Simulation summary

* B-Nb2O5 (C2/c), Mo on Nb's site: DD-RSH-CAM upper limit of the stable charge-state range 1 e, lowest thermodynamically stable charge state -3 e
* cubic diamond (C), Ce_C center: HSE06 (remark: not checked against measurements) upper limit of the stable charge-state range 2 e, lowest thermodynamically stable charge state -1 e
* cristobalite-like GeSe2 (I-42d, No. 122), C_i center: HSE06 (remark: a lower state may be missing; a further charge may be stable; this method missed its lab check) upper limit of the stable charge-state range 2 e
* YAl3N4 (Cm, No. 8), W_Y center, alloy with ordered site occupancies: r2SCAN with HSE06 band edges upper limit of the stable charge-state range 3 e, lowest thermodynamically stable charge state 0.00 e
* wurtzite GaN (P63mc), Pd on Ga's site: r2SCAN with HSE06 band edges upper limit of the stable charge-state range 2 e
* InSb, Ni_In center: r2SCAN+rVV10 with HSE06 band edges (remark: this method missed its lab check) upper limit of the stable charge-state range 0.00 e, lowest thermodynamically stable charge state -1 e
* zinc-blende GaAs (F-43m), Zr on Ga's site: r2SCAN with HSE06 band edges (remark: this method missed its lab check) upper limit of the stable charge-state range 1 e, lowest thermodynamically stable charge state 0.00 e
* Si2ON2 (Cmc21, No. 36), C_N center: DD-RSH-CAM (remark: the carriers may be the host's own; a charge may not be stable; this method missed its lab check) upper limit of the stable charge-state range 1 e
* HfO2 (Pca21), vanadium (V, which isn't a vacancy) on Hf's site: r2SCAN with HSE06 band edges (remark: a further charge may be stable; this method missed its lab check) upper limit of the stable charge-state range 1 e, lowest thermodynamically stable charge state -2 e
* ordered Hf0.5Zr0.5O2 (Cmmm, No. 65), Al_Zr center: r2SCAN with HSE06 band edges (remark: a further charge may be stable; this method missed its lab check) upper limit of the stable charge-state range 1 e, lowest thermodynamically stable charge state -1 e
* Al7BN8 (Cm, No. 8), Zr_B center, alloy with ordered site occupancies: r2SCAN with HSE06 band edges (remark: this method missed its lab check) upper limit of the stable charge-state range 1 e
* 2H-MoSe2 (P63/mmc), interstitial Mg: r2SCAN+rVV10 with HSE06 band edges (remark: a further charge may be stable; a lower state may be missing) upper limit of the stable charge-state range 2 e, lowest thermodynamically stable charge state 0.00 e
* α-GeTe, B_Te center: r2SCAN+rVV10 with HSE06 band edges (remark: this method missed its lab check) upper limit of the stable charge-state range 0.00 e, lowest thermodynamically stable charge state -3 e
* YAG (Y3Al5O12), Ga_Y center: DD-RSH-CAM upper limit of the stable charge-state range 3 e, lowest thermodynamically stable charge state -2 e
* trigonal Te, Si_Te center: DD-RSH-CAM (remark: a further charge may be stable; this method missed its lab check) upper limit of the stable charge-state range 0.00 e, lowest thermodynamically stable charge state -2 e
* ordered In0.125Al0.875N (Cm, No. 8), H_N center, ordered alloy, site 4b, coordination 3 Al + 1 In, mean host bond length 1.92 Å: r2SCAN with HSE06 band edges (remark: a further charge may be stable) upper limit of the stable charge-state range 2 e, lowest thermodynamically stable charge state 0.00 e
* rutile TiO2 (P42/mnm), K on Ti's site: DD-RSH-CAM upper limit of the stable charge-state range 1 e, lowest thermodynamically stable charge state -3 e
* 3C-SiC, Pd_Si center: r2SCAN with HSE06 band edges upper limit of the stable charge-state range 2 e, lowest thermodynamically stable charge state -1 e
* 2H-WSe2, As_W center: DD-RSH-CAM (remark: a further charge may be stable; this method missed its lab check) upper limit of the stable charge-state range 0.00 e
* ScAl7N8 (Cm), Si on Al's site, an ordered alloy, on the 4b site with 4 N neighbours at a mean 1.89 Å: HSE06 (remark: a lower state may be missing; a further charge may be stable; this method missed its lab check) upper limit of the stable charge-state range 1 e, lowest thermodynamically stable charge state -1 e
* molybdenite (MoS2) (P63/mmc, No. 194), Li_Mo center: r2SCAN+rVV10 with HSE06 band edges (remark: a further charge may be stable) upper limit of the stable charge-state range 0.00 e
* ZnInGaO4 (R3m, No. 160), Au_Zn center: r2SCAN with HSE06 band edges (remark: this method missed its lab check) upper limit of the stable charge-state range 2 e, lowest thermodynamically stable charge state -1 e
* MgO, Pt_i center: HSE06 (remark: a lower state may be missing; the guest may have taken a host atom's site; a further charge may be stable; this method missed its lab check) upper limit of the stable charge-state range 4 e
* AlSb (F-43m), C on Al's site: r2SCAN+rVV10 with HSE06 band edges (remark: this method missed its lab check) upper limit of the stable charge-state range 1 e, lowest thermodynamically stable charge state -1 e
* Ge, Pd_Ge center: DD-RSH-CAM (remark: a further charge may be stable; this method missed its lab check) upper limit of the stable charge-state range 0.00 e
* AlN, As_N center: HSE06 (remark: a further charge may be stable; a charge may not be stable) upper limit of the stable charge-state range 6 e
* rhombohedral BaTiO3, Cu_Ba center: HSE06 (remark: this method missed its lab check) upper limit of the stable charge-state range 1 e, lowest thermodynamically stable charge state -1 e
* cubic SrTiO3 (Pm-3m), Ru on Sr's site: DD-RSH-CAM (remark: a further charge may be stable) upper limit of the stable charge-state range 4 e
* hexagonal La2O3 (P-3m1), interstitial F: r2SCAN with HSE06 band edges (remark: a lower state may be missing; the guest may have taken a host atom's site) upper limit of the stable charge-state range 1 e
* inverse spinel Zn2SnO4 (P4122, No. 91), Al_Zn center, site 4a, first coordination shell 6 × O, average site–O distance 2.13 Å: DD-RSH-CAM (remark: a further charge may be stable; this method missed its lab check) upper limit of the stable charge-state range 1 e, lowest thermodynamically stable charge state 0.00 e
* zinc-blende Ge0.5Si0.5 (F-43m, No. 216), Pt_Si center: HSE06 upper limit of the stable charge-state range 1 e, lowest thermodynamically stable charge state -1 e
* zinc-blende CdS (F-43m), interstitial B: HSE06 (remark: a lower state may be missing; this method missed its lab check) upper limit of the stable charge-state range 3 e, lowest thermodynamically stable charge state 0.00 e